First-principles data

[r2SCAN+rVV10] C₁₆H₁₅BrN₂O₂ (Cc, #9): energy offset between the first and second valence bands = 0.01 eV
[DFT (r2SCAN)] Ho₅Co₂Bi (I4/mcm, #140): 5d-projected local density of states at the Fermi level per eV per holmium atom = 0.58, 3d-projected local density of states at the Fermi level per eV per cobalt atom = 0.47, 6s-projected local density of states at the Fermi level per eV per bismuth atom = 0.010, 6p-projected local density of states at the Fermi level per eV per bismuth atom = 0.15
[r2SCAN+U shifted to the HSE06 gap] CaV₃(P₂O₇)₂ (P2₁/c, #14): long-wavelength limit of the optical refractive index n_∞ = 1.71, high-frequency dielectric constant = 2.93, n(589 nm) = 1.73, birefringence in the long-wavelength limit = 0.008, birefringence Δn at 589 nm = 0.009, Abbe number (ν_d) = 58
[DFT (r2SCAN)] AgAu4 (Immm): second-order elastic constant C44 = 32.3 GPa, second-order elastic constant C55 = 13.2 GPa, second-order elastic constant C66 = 32.6 GPa
[r2SCAN+rVV10] V2Se3S (Pm): shortest V–S distance = 2.31 Å, shortest V–Se distance = 2.45 Å
[hybrid DFT (HSE06)] Rb₂Hg₃Sn₂S₈ (P2₁/c, #14): computed smallest direct band-gap energy E_g,dir = 2.74 eV, computed band gap including spin-orbit coupling = 2.73 eV, computed smallest same-k valence-to-conduction gap with SOC = 2.73 eV; vs experimental value: Rb2Hg3Sn2S8 (monoclinic): band gap = 2.4 eV
[r2SCAN+rVV10] RbKZrBr₆ (P-31c, #163): E_above_hull = 67 meV atom⁻¹, E_coh = 3.62 eV per atom, calculated density = 3.37 g cm⁻³
[r2SCAN+rVV10] FrGdHgS₃ (Cmcm, #63): net magnetic moment μ = 0.0 μB per atom
[DFT (r2SCAN)] type-IV clathrate Si (P6/mmm, #191): E_above_hull = 111 meV atom⁻¹, E_coh = 4.56 eV per atom, calculated density = 2.01 g cm⁻³; vs experimental value: Si (diamond cubic, Fd-3m): density = 2329 kg/m³ (298 K); Si (diamond, Fd-3m): cohesive energy = 4.66 eV per atom (0 K)
[DFT (r2SCAN)] Ba₃Cu₄Zn₂ (C2/m, #12): real part of the relative permittivity at 633 nm = -7.5, imaginary part of the dielectric constant at a wavelength of 633 nm = 12
[DFT (r2SCAN)] YFeSn3 (Amm2): shortest Fe–Sn distance = 2.61 Å, shortest Y–Fe distance = 3.10 Å
[r2SCAN+U] Ba₂NiFe₁₀Sn₂O₂₂ (P-3m1, #164): electron effective mass = 3.90 m_0
[r2SCAN+U] Mg₃NiO₄ (Cmmm, #65): ΔH_f = -2.6 eV per atom
[r2SCAN shifted to the HSE06 gap] Na₃POS₃ (Cmc2₁, #36): long-wavelength limit of the optical refractive index n_∞ = 1.88, high-frequency dielectric constant = 3.55, n(589 nm) = 1.93, birefringence in the long-wavelength limit = 0.154, birefringence Δn at 589 nm = 0.177, Abbe number (ν_d) = 25
[r2SCAN+U+rVV10] FeAuBr₄ (P-42c, #112): electric field gradient V_zz at Fe = -3.39 ×10²¹ V/m², EFG asymmetry parameter η at the Fe site = 0.01, electric field gradient V_zz at Br = -23.0 ×10²¹ V/m², EFG asymmetry parameter η at the Br site = 0.66, abs(C_Q) for Br = 172 MHz, position of the highest-frequency peak in the bromine NQR spectrum = 91.8 MHz
[DFT (r2SCAN)] Ta₆VMo (I4/mmm, #139): ρλ figure of merit along the worst transport axis = 9.89 ×10⁻¹⁶ Ω m²